Computed values

PBEsol ΔSCF on r2SCAN+rVV10 geometries run on bare TiN(100), O atom (bonded to C, and to Ti of the surface) of intact adsorbed tBuCOOH, coverage 0.86 per nm² (remark: not checked against measurements; at best metastable, as a reacted form is lower; the hole is probably overscreened in this small cell) finished: core-level O 1s binding-energy shift (relative to O bonded to C in gaseous tBuCOOH, after adding the adsorbate-free surface's work function) = -3.66 eV